| Compound | Space group | Case | Method | Result |
|---|---|---|---|---|
| Cd$_2$Pb$_2$S$_3$Te | P4mm | - | MACE-MPA-0 (machine-learned potential) | volume 27.7 Å³ per atom |
| PbTi2SiO6 | Fm-3m | at 8 GPa | r2SCAN | lattice constant a 7.695 Å; density 6.225 g/cm³; mean distance to the nearest neighbour 2.083 Å; mean distance from the Si site to its 12 nearest neighbours 2.721 Å |
| Ni$_2$Pd$_3$Co$_4$ | C2/m | - | r2SCAN | density of states within about 0.2 eV of the Fermi level 0.766 states/eV per atom; spin polarisation near the Fermi level -69.03 %; largest spin moment on one atom 2.087 μB |
| VGdO$_3$ | Pm$\bar{3}$m | on the lattice of PrVO3 | v2-sregTM | density of states within about 0.2 eV of the Fermi level 1.046 states/eV per atom; spin polarisation near the Fermi level 0.81 % |
| V$_2$Se$_3$Te | R3m | - | r2SCAN+rVV10 | energy of formation -0.73 eV per atom |
| Ta8Ru3Cd | P4/mmm | - | BEEF-vdW | volume 17.5 Å³ per atom |
| Ni$_7$Mn | P$\bar{6}$m2 | - | PBEsol | energy of formation -0.02 eV per atom |
| GaTa$_2$C MAX phase | P6$_3$/mmc | at 4 GPa | r2SCAN | density of states within about 0.2 eV of the Fermi level 0.344 states/eV per atom |
| FePd$_2$Ni | P4/mmm | +1% biaxial strain in the (001) plane | MVS | theoretical band gap 0.00 eV |
| Co$_5$W$_4$Nb | P4/mmm | - | LDA | density of states within about 0.2 eV of the Fermi level 1.247 states/eV per atom |
| Co3Ga2Al | I4/mmm | I4/mmm order with 56% unlike pairs | PBEsol | density of states within about 0.4 eV of the Fermi level 0.585 states/eV per atom; energy relative to the P4/mmm order 0.118 meV/atom |
| Pb2CGe | R3m | -1.5% uniaxial strain along [0001] | PET-OMat-S (machine-learned potential) | volume 26.0 Å³ per atom |